At the r2SCAN + a Boltzmann size-effect model level, SrAg5 [P6/mmm] ((10-10) top surface, current in that plane and perpendicular to [0001], single crystal with fully diffuse surfaces) (remark: not checked against measurements; its bulk resistivity comes from a calculation that missed its lab check) shows a thin-film resistivity at 295 K and 5 nm thickness of 19.4 μΩ-cm, a thin-film resistivity at 295 K and 10 nm thickness of 15.2 μΩ-cm and a thin-film resistivity at 295 K and 20 nm thickness of 12.8 μΩ-cm.

At the r2SCAN with spin–orbit coupling + a Boltzmann size-effect model level, Cr3Si-type Mo3Al (monocrystalline, zero surface specularity, mean over crystallographic orientations) (remark: not checked against measurements; its bulk resistivity comes from a calculation that missed its lab check) shows a thin-film resistivity at 295 K and 5 nm thickness of 35.7 μΩ-cm, a thin-film resistivity at 295 K and 10 nm thickness of 28.5 μΩ-cm, a thin-film resistivity at 295 K and 20 nm thickness of 24.9 μΩ-cm and a thin-film resistivity at 295 K and 50 nm thickness of 22.8 μΩ-cm.

According to r2SCAN + a Boltzmann size-effect model, aluminium (monocrystalline, zero surface specularity, mean over crystallographic orientations) has a thin-film resistivity at 295 K and 5 nm thickness of 6.81 μΩ-cm, a thin-film resistivity at 295 K and 10 nm thickness of 4.65 μΩ-cm, a thin-film resistivity at 295 K and 20 nm thickness of 3.44 μΩ-cm and a thin-film resistivity at 295 K and 50 nm thickness of 2.65 μΩ-cm.

At the r2SCAN + a Boltzmann size-effect model level, tetragonal Ti2Rh [I4/mmm] (monocrystalline with (001) top facet, current flow in the plane of that facet and normal to [100], zero surface specularity) (remark: not checked against measurements; its bulk resistivity comes from a calculation that missed its lab check) shows a thin-film resistivity at 295 K and 5 nm thickness of 17.8 μΩ-cm, a thin-film resistivity at 295 K and 10 nm thickness of 13.3 μΩ-cm and a thin-film resistivity at 295 K and 20 nm thickness of 10.7 μΩ-cm.